ωB97X-D3(BJ) gives the gas-phase ligand exchange Co(acac)2 + AlH(CH3)2 → CoH(acac) + Al(acac)(CH3)2 (acac: acetylacetonate) a r(Co–O) of the reacting bond in the first reactant of 1.95 Å, a Mayer bond order of the first reactant's reacting cobalt–oxygen bond of 0.97, a Hirshfeld atomic charge on cobalt in reactant 1 of 0.43 e, a r(Al-H) for the reacting bond of reactant 2 of 1.59 Å, a Mayer bond index for the Al-H bond that reacts in the second reactant of 0.94 and a Hirshfeld charge on Al in the second reactant of 0.55 e.